Calculated properties

The reaction GeH4(g) → GeH3* + H* (dissociative adsorption) at the two atoms of one dimer (bare Ge and bare Ge) on clean Ge(001)-(2×1) surface (slab model with a 2.56 nm² lateral cell) was studied in r2SCAN+rVV10, where its new Ge-Ge bond length in the product equals 2.43 Å and its H-Ge bond length of the newly formed bond in the product equals 1.54 Å.
The reaction Ge2H6(g) + Cl* → GeH3* + GeH3Cl(g) (exchange with a surface group; the two bonds swap partners) at a surface Ge atom next to Ge on Cl-covered Si(001)-2×1 (2.36 nm² cell) was studied in r2SCAN+rVV10, where its new Ge-Ge bond length in the product equals 2.43 Å.